1. IrSn<sub>4</sub> (P4/nbm, no. 125): SCAN+rVV10 589 nm reflectivity 61.54 %, RI at 589 nm 3.406, extinction coefficient at 589 nm 4.001, RI at 193 nm 0.857, extinction coefficient at 193 nm 2.421